Computed values

Q: What does r2SCAN+rVV10 give for hexagonal Cs$_3$TeCl [P6$_3$/mmc]?
A: The mass density is 4.30 g cm⁻³, the decomposition energy (negative if stable) is 40 meV per atom and the atomisation energy per atom is 2.88 eV per atom.

Task: estimate the HSE06 with 35% exact exchange result for tetragonal CrFeO$_4$ [I$\bar{4}$] (share: 35).
Answer: energy gap E$_g$ from HSE06 with a mixing parameter of 35% 2.66 eV

Q: What does DFT-r2SCAN give for NiVO(PO4) [C2/c]?
A: The net magnetic moment μ is 0.50 μB/atom.

Task: estimate the DFT-HSE06 result for HfZr2Se4S2 [P-3m1].
Answer: calculated E$_{gap}$ 0.88 eV

Q: What does r2SCAN+rVV10 give for orthorhombic KCl$_3$ [Pnma]?
A: The mass density is 2.29 g cm⁻³, the decomposition energy (negative if stable) is -34 meV per atom and the atomisation energy per atom is 2.50 eV per atom.

Task: estimate the HSEsol result for hexagonal HgCsAs [P6$_3$/mmc].
Answer: mass density 6.66 g cm⁻³ and decomposition energy (negative if stable) -44 meV per atom

Task: estimate the DD-r2SCANH with spin-orbit coupling result for HfMoO4(TeO3) [P-1].
Answer: calculated E$_{gap}$ 6.15 eV

Q: What does DFT-r2SCAN give for hexagonal Co$_3$UB$_2$ [P6/mmm]?
A: The largest atomic magnetic moment is 1.69 μB, the μ$_{0M}$ is 0.30 T, the abs((N_↑ − N_↓)/(N_↑ + N_↓)) at E$_F$ is 17 % and the FM stabilisation energy against the most favourable competing order is 32 meV per magnetic atom.

Task: estimate the DFT-r2SCAN result for orthorhombic MgEuGe [Pnma].
Answer: mass density 5.67 g cm⁻³, decomposition energy (negative if stable) -81 meV per atom, atomisation energy per atom 3.25 eV per atom and density of states at the Fermi level 0.41 per eV per atom

Q: What does DFT-r2SCAN give for tetragonal Ga$_2$W$_4$VTa [P$\bar{4}$m2]?
A: The cell volume per atom is 15.3 Å3/atom.

Task: estimate the DFT-HSE06 result for monoclinic AgLuF$_4$ [P2$_1$/m].
Answer: net magnetic moment μ 0.00 μB/atom

Task: estimate the r2SCAN+rVV10 result for trigonal Be$_8$O$_2$N$_3$F$_3$ [P$\bar{3}$m1].
Answer: formation energy from the elements -2.31 eV per atom

Measurements on BeNaAs (Ni2In type, P63/mmc) find a density of 3.16 g/cm³ (directly measured density).
Q: What does HSEsol give for orthorhombic BeNaAs [Pnma]?
A: The calculated direct band gap is 2.16 eV, the mass density is 3.74 g cm⁻³ and the decomposition energy (negative if stable) is 89 meV per atom.

Task: estimate the r2SCAN+U result for monoclinic VMnF$_5$ [C2/c].
Answer: formation energy from the elements -3.08 eV per atom

Task: estimate the r2SCAN+U fit to orders result for Sr2La2Ni2O7 [C2/m] (transition: Néel).
Answer: Curie–Weiss temperature Θ$_{CW}$ from exchange parameters fitted to magnetic orderings -392 K, magnon bandwidth from energy mapping 106 meV and magnon velocity from energy mapping 52.2 km/s

Task: estimate the r2SCAN+U result for Cs2AgFeCl6 [Fm-3m].
Answer: mass density 3.91 g cm⁻³ and decomposition energy (negative if stable) -18 meV per atom

Task: estimate the DFT-r2SCAN result for tetragonal Al$_5$CoZr [P4/mmm].
Answer: mass density 4.24 g cm⁻³, decomposition energy (negative if stable) -8 meV per atom, atomisation energy per atom 4.55 eV per atom and density of states at the Fermi level 0.29 per eV per atom

Task: estimate the r2SCAN+rVV10 result for triclinic ZnSiO$_6$H$_6$ [P1].
Answer: mass density 3.40 g cm⁻³, decomposition energy (negative if stable) 19 meV per atom and atomisation energy per atom 4.25 eV per atom

Q: What does r2SCAN+U give for triclinic Cs$_3$NiO$_5$Se [P$\bar{1}$]?
A: The mass density is 4.17 g cm⁻³ and the decomposition energy (negative if stable) is 57 meV per atom.

Task: estimate the DFT-PBE result for tetragonal FeLi$_2$O$_4$ [I$\bar{4}$].
Answer: calculated E$_{gap}$ 1.07 eV

Q: What does HSEsol give for rhombohedral SrBaO$_2$ [R$\bar{3}$m]?
A: The formation energy from the elements is -2.74 eV per atom.

Q: What does DFT-r2SCAN give for orthorhombic PtTiSc [Pnma]?
A: The K$_0$ is 133 GPa.

Task: estimate the DFT-r2SCAN result for tetragonal AlFeRbF$_7$ [P4mm].
Answer: net magnetic moment μ 0.00 μB/atom

Q: What does r2SCAN+U give for cubic CoBaKF$_6$ [F$\bar{4}$3m]?
A: The cell volume per atom is 14.3 Å3/atom.